According to optB88-vdW, monoclinic C4Ti5V3 (#8) has a DOS near E_F (about ±0.4 eV) of 0.783 states/eV per atom.
At the HSE06 hybrid DFT level, Pd at the Ni position (site 1 of 2) in tetragonal Al6Cu3Ni2Pt (#99) (on 1 of 8 sublattice sites) shows a DOS near E_F (about ±0.4 eV) of 0.192 states/eV per atom.
At the GGA-PBEsol level, the neutral N vacancy (site 1 of 3) in trigonal C2N3Ta4W (#156) (40-atom supercell) shows a DOS near E_F (about ±0.4 eV) of 0.291 states/eV per atom.
At the r2SCAN meta-GGA level, a neutral Zn-on-La antisite in LaNi3Zn2 (P6/mmm) (36-atom cell) shows a DOS near E_F (about ±0.4 eV) of 0.488 states/eV per atom.
At the GGA-PBEsol level, Co substituting for Cu in FeCu2Al4 (I4/mmm) (25% Co) shows a DOS near E_F (about ±0.4 eV) of 0.532 states/eV per atom, a spin polarisation near the Fermi level of -2.91 %, a net spin magnetization integrated over the cell of 0.433 μ_B and a max. atomic spin moment m_s of 0.472 μ_B.
According to r2SCAN+rVV10, Pb at the Sn position (site 2 of 3) in hexagonal LuMn6Sn6 (#191) (on 1 of 18 sublattice sites) has a DOS near E_F (about ±0.4 eV) of 0.647 states/eV per atom, a spin polarisation near the Fermi level of -42.88 %, a net spin magnetization integrated over the cell of 62.71 μ_B and a max. atomic spin moment m_s of 3.821 μ_B.
At the HSE06 hybrid DFT level, Mn at the Ni position (site 1 of 2) in tetragonal Al4Ni3Rh (#123) (on 1 of 12 sublattice sites) shows a DOS near E_F (about ±0.4 eV) of 0.337 states/eV per atom.
At the DFT-LDA level, Pb substituting for Ti (11-fold site) in Ti2Sn (P63/mmc) (1 in 24) shows a DOS near E_F (about ±0.4 eV) of 1.010 states/eV per atom.
At the r2SCAN+D3(BJ)-ATM level, Ga at the Si position (next to 4 Pt, 3 Si and 3 Ti) in orthorhombic PtSi2Ti (#31) (on 1 of 16 sublattice sites) shows a DOS near E_F (about ±0.4 eV) of 0.421 states/eV per atom.
According to r2SCAN meta-GGA, Au at the Ag position (site 1 of 2) in tetragonal Ag3TiZn12 (#123) (on 1 of 6 sublattice sites) has a DOS near E_F (about ±0.4 eV) of 0.286 states/eV per atom.
At the HSE06 hybrid DFT level, the neutral Zr self-interstitial in orthorhombic YZnZr (#63) (36-atom supercell) shows a DOS near E_F (about ±0.4 eV) of 0.663 states/eV per atom.
At the GGA-PBEsol level, the neutral Al vacancy (site 3 of 3) in tetragonal Al5Co2Ni3 (#123) (40-atom supercell) shows a DOS near E_F (about ±0.4 eV) of 0.512 states/eV per atom.